Cu on top of GaSb (110) / r2SCAN meta-GGA / interface energy: 0.86 J/m²